Calculated properties

rVV10 gives MnPtSe4 (C2/m) (remark: not the ground state) a bulk modulus K of 45 GPa.
SevenNet-l3i5 (machine-learned potential) gives LiAgSb<sub>2</sub>O<sub>4</sub> (Pm, no. 6) (remark: doubtful: it relaxed to a cell whose proportions differ from the given one's by over 8%) a bulk modulus K of 19 GPa.